cubic Co₈Fe₄AlSi₃ in Pm3̄m, ε_biax = -1.5% in the (001) plane | DFT-r2SCAN | calculated bandgap: 0.00 eV
trigonal Sn₅SiGe₆ in P3m1, (0001) in-plane biaxial strain of -3%, no out-of-plane cell relaxation | DFT-HSE06 | calculated bandgap: 0.00 eV
rhombohedral Ag₇Zr₆F₃₁ in R3̄ | DFT-PBEsol | calculated bandgap: 2.64 eV
KAu2PO4 in I-42m | DFT-HSE06 (remark: doubtful) | calculated bandgap: 0.64 eV
HBr phase III | MS2 | calculated bandgap: 5.43 eV
rhombohedral Ir₃PtMn in R3m, at a pressure of 2.5 GPa | DFT-PBEsol | calculated bandgap: 0.00 eV
trigonal Hf₃PtSe₈ in P3̄m1, ε_biax = -4.5% in the (0001) plane | optB86b-vdW | calculated bandgap: 0.00 eV
orthorhombic In₂SnS in Pmn2₁, at the lattice parameters of In₂SnSe | DFT-HSE06 | calculated bandgap: 0.00 eV
fergusonite LuNbO₄ in C2/c | DFT-r2SCAN | calculated bandgap: 4.09 eV
tetragonal Ba₂MnZn₂As₂O₂ in I4/mmm, ferromagnetic | DFT-HSE06 | calculated bandgap: 0.00 eV
rhombohedral ScBi₂FeO₆ in R3̄ | vdW-DF-C09 | calculated bandgap: 0.46 eV
orthorhombic In₃BAl₂Sb₆ in Pmm2 | DFT-HSE06 | calculated bandgap: 0.46 eV